Crystal  Symmetry  Case  Functional  Result
Zn5Hf3  Pmmm, no. 47  -  DFT (LDA)  density of states within about 0.2 eV of the Fermi level 0.622 states/eV per atom
NiPtAl2  P4/mmm  +3% shear strain between [100] and [001]  DFT (LDA)  density of states within about 0.2 eV of the Fermi level 0.403 states/eV per atom; mean Fermi velocity 6.765 10⁵ m/s; energy relative to the unstrained cell 4.057 meV/atom; shear stress 3.404 GPa
Ni2Ir2Ru3  R-3m, no. 166  -  N12  density of states within about 0.2 eV of the Fermi level 1.298 states/eV per atom
Al4Cu2Rh  Cmmm, no. 65  ε_biax = -2% in the (001) plane  DFT (PBEsol)  density of states within about 0.2 eV of the Fermi level 0.249 states/eV per atom; mean in-plane stress, positive in tension -5.849 GPa